Ta₂MoWCo₈ [P4̄m2] by DFT-r2SCAN => theoretical density 12.80 g cm⁻³, avg. NN distance rNN 2.463 angstrom, unit cell dimension a 4.674 angstrom, unit-cell edge length c 6.610 angstrom, mean Mo-site bond distance (CN = 16) 2.772 angstrom
ScPt₂Ga [P4/mmm] by DFT-PBEsol => theoretical density 13.13 g cm⁻³, avg. NN distance rNN 2.748 angstrom, unit cell dimension a 3.352 angstrom, unit-cell edge length c 5.683 angstrom, mean Ga-site bond distance (CN = 10) 2.757 angstrom
Sn8Ge3C5 [Pm] by DFT-r2SCAN => theoretical density 6.641 g cm⁻³, avg. NN distance rNN 2.193 angstrom, unit cell dimension a 9.154 angstrom, lattice constant b 3.123 angstrom, unit-cell edge length c 11.56 angstrom, cell angle beta (conventional cell) 111.7 °
Sc₅RhAu₄ [P4/mmm] by DFT-r2SCAN => theoretical density 9.819 g cm⁻³, avg. NN distance rNN 2.890 angstrom, unit cell dimension a 3.331 angstrom, unit-cell edge length c 17.00 angstrom, mean Rh-site bond distance (CN = 8) 2.820 angstrom
KScTe₂ [R3̄m] by DFT-PBEsol => theoretical density 4.518 g cm⁻³, avg. NN distance rNN 3.052 angstrom, unit cell dimension a 4.228 angstrom, unit-cell edge length c 24.17 angstrom, mean K-site bond distance (CN = 6) 3.437 angstrom
TiW₂S₂Se₄ [P3m1] by r2SCAN+D3(BJ) => theoretical density 7.138 g cm⁻³, avg. NN distance rNN 2.497 angstrom, unit cell dimension a 3.309 angstrom, unit-cell edge length c 19.52 angstrom, mean W-site bond distance (CN = 6) 2.531 angstrom
Mo₄CrMn₃ [P4/mmm] by DFT-r2SCAN (remark: doubtful) => theoretical density 8.839 g cm⁻³, avg. NN distance rNN 2.628 angstrom, unit cell dimension a 3.031 angstrom, unit-cell edge length c 12.28 angstrom, mean Mo-site bond distance (CN = 8) 2.637 angstrom
LaSb2 [Cmmm] by DFT-PBEsol => theoretical density 7.446 g cm⁻³, avg. NN distance rNN 3.180 angstrom, unit cell dimension a 4.507 angstrom, lattice constant b 16.70 angstrom, unit-cell edge length c 4.533 angstrom, mean first-shell distance ⟨R⟩ for the Sb site 3.395 angstrom